According to LAK, Lu5Pt3 (space group #193) (r2SCAN structure) has a ballistic conductance per unit area across the (0001) plane of 0.523 ×10¹⁵ S/m², a ballistic conductance per unit area across the (10-10) plane of 0.348 ×10¹⁵ S/m², a ballistic conductance per unit area across the (11-20) plane of 0.352 ×10¹⁵ S/m² and a ballistic conductance per unit area across the (10-11) plane of 0.464 ×10¹⁵ S/m².
According to ωB97M-V//ωB97X-D3(BJ), gaseous SeO2(OH)2 (name: dihydroxodioxoselenium) has an O 2p contribution to the hole orbital after ionisation without geometry relaxation of 98 % and a root-mean-square (RMS) radius of the orbital from which the electron is removed in vertical ionization of 1.6 Å.
According to HSE06 ΔSCF on r2SCAN geometries, an O atom (of a hydroxyl; neighbours Ga at 1.92 Å (which has 4 O), Ga at 1.99 Å (5 O); H at 0.981 Å; 0.98 Å from the defect) at interstitial H (charge +1; as a hydroxyl; nearest metals Ga at 2.4 Å, Ga at 2.4 Å, Ga at 2.7 Å, Ga at 2.8 Å and Ga at 3.2 Å) in a-In–Ga–Zn–O with cation ratio In:Ga:Zn = 1:2:1 (remark: a learned potential made the glass; includes a lasting rearrangement of the glass; without the cell's charged background, about 0.2 eV higher per unit of positive charge) has an O 1s binding energy relative to the average for oxygen in the defect-free film of 1.35 eV.
According to RPBE, Ti-vacancy-assisted migration of Ti-site Ag in C54-TiSi2 (path: the lowest for long-range travel along one line) (remark: a rival form or path lies close; not checked against measurements) has a minimum eigenvalue of ΔPij = Pij(saddle) − ⟨Pij(ground state)⟩, averaged over orientations, P being the elastic dipole tensor (positive for expansion) of -0.2 eV, an intermediate principal value of the saddle-point elastic dipole tensor relative to the orientation-averaged ground state (positive = expansive) of 6.1 eV and a largest eigenvalue of ΔPij = Pij(saddle) − ⟨Pij(ground state)⟩ averaged over orientations (positive for lattice expansion) of 17.0 eV.
According to rev-vdW-DF2, atomic F on the Al/Ir-terminated IrAl(110) surface (the most weakly bound atom of an adsorbed layer of 9.8 F atoms/nm² (5 per cell), with the others left on the surface, most stable site) (remark: the layer reconstructs the surface, and other reconstructions may be lower) has a wavenumber ν̃ of the lowest of three localised fluorine vibrations in a static lattice of 91 cm^-1, a middle of the three vibrational frequencies of F (host atoms fixed) of 195 cm^-1 and a frequency ν of the stiffest of the three localized F modes with the host held fixed of 446 cm^-1.
According to HSE06 on r2SCAN geometries, an In atom (neighbours O at 2.08, 2.13, 2.13, 2.17 and 2.26 Å; nearest metal Ga at 3.02 Å; 2.52 Å from the defect) at an O vacancy (charge +1; the missing O was bonded to 3 In and 1 Ga; nearest metals In at 2.1 Å, In at 2.2 Å, In at 2.5 Å, Ga at 3.2 Å and Ga at 3.2 Å) in amorphous ternary oxide containing indium and gallium in a mole ratio of 1 to 1 (remark: a learned potential made the glass; this form is never the stable one in HSE06) has an integrated s spin density within the atom's PAW sphere of 0.012 electrons, a p-projected spin density integrated over the atomic PAW sphere of 0.005 electrons and a d contribution to the atomic spin moment inside the PAW sphere of 0.004 electrons.
According to HSE06-D3(BJ)//r2SCAN+rVV10, the reaction Sr* + F* + H(Me2amd)(g) → Sr(Me2amd)* + HF(g) (Me2amd = N,N'-dimethylacetamidinate) at a top Sr atom (originally bonded to 7 F) on SrF2 (111) (1.29 nm² cell) (remark: not checked against measurements) has a ΔE of ligand uptake of 1.21 eV.
According to optB88-vdW//r2SCAN+rVV10, the reaction HfCp2Me2 → Hf(C5H5)2Me* + Me* (HfCp2Me2 = bis(cyclopentadienyl)dimethylhafnium) at a full inhibitor layer of acetylacetone (enol) (bound by Hacac → C5H7O2* + ½ H2; 2.7 per nm²) on clean W(110) (1.48 nm² cell) (remark: not checked against measurements; a product has no bond to the surface, and might desorb; other bonds change too; the inhibitors move aside, over an unknown barrier) has a reaction energy from the separated reactants to the adsorbed products of 0.14 eV.
According to transition-state theory on RPBE//r2SCAN+rVV10, the etch step (*Ge)(*GeH)(*Si)SiH + HCl(g) → (*Ge)(*GeH)(*Si)SiCl + H2(g) (HCl replacing H) on Si0.5Ge0.5(100)-(2×1), with one H on each dimer atom (at a site where one Si atom starts bonded to H at 1.49, Si at 2.36, Ge at 2.40, Ge at 2.45 Å, 1.22 nm² cell) (remark: r2SCAN+rVV10 missed its lab check on barriers; one random arrangement of the alloy) has a log10 of the pseudo-first-order rate constant in s⁻¹ per free site, from the gas at 1 Torr and 25 °C of -22.3, a log10 of the pseudo-first-order rate constant in s⁻¹ per free site, from the gas at 1 Torr and 250 °C of -11.3 and a log10 of the pseudo-first-order rate constant in s⁻¹ per free site, from the gas at 1 Torr and 600 °C of -5.3.
At the ωB97M(2) with measured sublimation enthalpies and rev-vdW-DF2's formation energy of the solid level, the reaction Ni(EtCp)2(g) + 6 SiH2Cl2(g) → NiSi2(s) + 2 cyclo[C(CCH2)CHCHCHCH](g) + 4 SiHCl3(g) + 7 H2(g) (remark: the same calculation in ωB97M-V missed its lab check) shows a ΔHr at 298 K of 4.61 eV.
At the ωB97M-V/SMD//B3LYP-D4 level, the aqueous cleavage of the Si-N bond of Si(OPO(OH)2)(OH)2-NHSiH3 (a cluster model of nitride in phosphoric acid) by water (helped by H3PO4) (3 further explicit waters, etchant at 1 mol/L, associative path) (remark: this method missed its lab check; ωB97M-V's Si-N barriers are far below those from measured etch rates) shows an activation free energy at 25 °C (largest rise from the reactants or any earlier minimum) of 16.8 kJ mol⁻¹, a common logarithm of the transition-state theory (TST) rate per bond per second in 1 molar etchant at 25 °C of 9.8 and a base-10 logarithm of the second-order rate constant per bond in L/(mol·s) from the Eyring equation at 25 °C and infinite dilution of 9.8.
According to scalar-relativistic MP2, an isolated pair of neutral Cr and Te atoms (lowest electronic state found, relative to the separate atoms) (remark: not checked against measurements) has an interaction energy at a separation of 1 Å of 171.0 eV, an interaction energy at a separation of 1.1 Å of 110.5 eV, an interaction energy at a separation of 1.2 Å of 71.22 eV, an interaction energy at a separation of 1.3 Å of 47.76 eV, an interaction energy at a separation of 1.4 Å of 31.17 eV and an interaction energy at a separation of 1.5 Å of 20.32 eV.
According to r2SCAN+SOC + Boltzmann transport with a constant relaxation time, Nb2Te3 (space group #12) (r2SCAN structure, axes b < c < a) (remark: the same calculation in r2SCAN missed its lab check on Hall coefficients for a constant mean free path; without dispersion, so weakly bound layers or chains may lie too far apart; the mean Hall coefficient's sign depends on the scattering that is assumed; so anisotropic that a polycrystal's value can lie far from the mean) has a direction-averaged ordinary low-field Hall coefficient RH at 295 K (negative for electrons) of -20.4 ×10⁻¹⁰ m³/C.
According to r²SCAN, the 90° Shockley partial in InAs (space group F-43m) (Burgers vector 1/6⟨112⟩, line along ⟨110⟩, glide plane (111), core structure: glide set, with the single-period reconstruction, dipole array with cores 21 Å apart) (remark: not checked against measurements) has a smallest bond angle in the arsenic-core dislocation structure of 97 deg, a widest bond angle at the arsenic core of 132 deg, a lower bound of the signed atomic volume change (Voronoi, vs. bulk) at the arsenic core of -5.7 % and a maximum change in atomic Voronoi volume relative to bulk at the As core of 4.8 %.
At the r2SCAN-D4//ωB97X-D3(BJ) level, the gas-phase oxidative-addition pathway from MoBr4 + NH3 to MoH(NH2)Br4 (remark: the same calculation in ωB97M-V missed its lab check on transition metals' reaction enthalpies) shows a ΔH_rxn at 298 K of 74.8 kJ mol⁻¹.
At the r²SCAN level, TaN (space group #225) (in shear on (001) along [110], other stresses relaxed) (remark: in r2SCAN the structure is unstable, or nearly so, even before it's strained) shows a Ta-N bond length (most elongated bond of this type) under a shear strain of 31.5% of 2.324 Å, a Ta-N bond length (most elongated bond of this type) under a shear strain of 35% of 2.359 Å, a Ta-N bond length (most elongated bond of this type) under a shear strain of 38.5% of 2.403 Å, a Ta-N bond length (most elongated bond of this type) under a shear strain of 40.2% of 2.432 Å, a Ta-N bond length (most elongated bond of this type) under a shear strain of 42% of 2.465 Å and a Ta-N bond length (most elongated bond of this type) under a shear strain of 42.9% of 2.486 Å.